First-principles data

## interstitial H near the interface between nitrided SiO₂ and the polar faces of 4H-SiC, in a-SiO₂ at a distance of 1.9 Å from interface 1, where the 4H-SiC (0001) Si face meets nitrided SiO₂, attached to 1 N when q = +1 and 1 Si when q = -1
HISS results
remark: one site in one model; shallow levels aren't counted
favored charge state with the Fermi energy at the 4H-SiC VBM: 1 e
q(E_F = E_C), 4H-SiC: -1 e